Simulation summary

crystal & theory & remark & result & expt. \\
\hline
MgS$_{1-x}$Se$_x$ (x = 0.0625)/Zn$_x$Mg$_{1-x}$S (x = 0.375) interface on GaAs(110) & HSE06+SOC & - & conduction band offset ΔE$_c$ (positive if lower in the first layer) -0.289 eV; valence band offset ΔE$_v$ (positive if lower in the second layer) -0.297 eV; computed band gap of the first layer 4.340 eV; computed band gap of the second layer 3.755 eV & - \\
In$_{0.6875}$Al$_{0.3125}$As$_{0.625}$P$_{0.375}$/InP interface on InP(001) & HSE06+SOC & - & conduction band offset ΔE$_c$ (positive if lower in the first layer) -0.128 eV; valence band offset ΔE$_v$ (positive if lower in the second layer) 0.155 eV; computed band gap of the first layer 1.358 eV; computed band gap of the second layer 1.384 eV & - \\
In0.8125Ga0.1875As/In0.0625Al0.5625Ga0.375Sb on InAs(001) & HSE06+SOC & - & conduction band offset ΔE$_c$ (positive if lower in the first layer) 1.316 eV; valence band offset ΔE$_v$ (positive if lower in the second layer) -0.371 eV; computed band gap of the first layer 0.262 eV; computed band gap of the second layer 1.207 eV & - \\
InAs$_{0.125}$P$_{0.75}$Sb$_{0.125}$/Hg$_{0.1875}$Zn$_{0.6875}$Mg$_{0.125}$Se interface on InP(110) & HSE06+SOC & this method failed a lab check: barrier for electrons & conduction band offset ΔE$_c$ (positive if lower in the first layer) -0.058 eV & - \\
Al$_x$Ga$_{1-x}$N (x = 0.75)/AlN interface on AlN(0001) & HSE06+SOC & - & conduction band offset ΔE$_c$ (positive if lower in the first layer) 0.460 eV; computed band gap of the first layer 5.042 eV; computed band gap of the second layer 5.636 eV & - \\
Hg$_x$Mg$_{1-x}$S (x = 0.3125)/Ge interface on GaAs(110) & HSE06+SOC & this method failed a lab check: barrier for electrons & conduction band offset ΔE$_c$ (positive if lower in the first layer) 0.227 eV & - \\
AlAs/GaAs interface on GaAs$_{0.8125}$P$_{0.1875}$(001) & HSE06+SOC & - & conduction band offset ΔE$_c$ (positive if lower in the first layer) 0.034 eV; valence band offset ΔE$_v$ (positive if lower in the second layer) -0.596 eV; computed band gap of the first layer 1.910 eV; computed band gap of the second layer 1.348 eV & the interface of AlAs with GaAs: valence band offset = 0.55 eV (GaAs's edge is the higher, at Γ point); the interface of GaAs with AlAs: conduction band offset = 0.29 eV (AlAs's edge is the higher, 300 K) \\
NaNb$_x$Sb$_{1-x}$O$_3$ (x = 0.5)/LaGaO$_3$ interface on LaGaO$_3$(001) & a dielectric-dependent hybrid+SOC & this method failed a lab check: barrier for electrons & conduction band offset ΔE$_c$ (positive if lower in the first layer) 1.426 eV & - \\